Computed values

Si, Al_Si–C_i center, charge 0, C2v symmetry, local vibrational mode: the 2nd highest of 3, shared by the defect's C and Al / PBEsol at r2SCAN's lattice / ω_harm (64-site cell, 1 k-point) 724 cm^-1
OH-terminated α-cristobalite SiO2(101) with 4.9 single Si-OH groups per nm², band of the Hf-O stretch of OH bonded to Hf (one mode per cell) at the reacting site before the step Hf-O-H* + SiH3(NiPr2) → Hf-O-SiH3* + HNiPr2 (earlier: HfCl4 binds at O-H and loses Cl as HCl, then H2O replaces the grafted group's Cl with OH, releasing HCl (three times)), computational cell 1.6 nm² in area / rev-vdW-DF2 (remark: such values missed their lab check in r2SCAN+rVV10; less sure, as it couples to atoms that were held) / vibrational frequency in the harmonic approximation 685 cm^-1
hydroxylated (-111) surface of monoclinic HfO2 with 2.3 terminal OH/nm² and 2.3 bridging OH/nm², band of the bend of OH bonded to Hf (one mode per cell) at the reacting site before the step O-H* + MoO2Cl2 → O-MoO2Cl* + HCl, computational cell 1.3 nm² in area / r2SCAN+rVV10 (remark: such values missed their lab check in r2SCAN+rVV10) / vibrational frequency in the harmonic approximation 693 cm^-1
β-N4Si3, B_Si–Ti_Si center, charge -1, Cs symmetry, local vibrational mode: the highest of 3, mostly of atoms other than the defect's B, in a phonon gap / PBEsol at r2SCAN's lattice (remark: its lab check passed, but had no case like this) / vibrational frequency in the harmonic approximation 791 cm^-1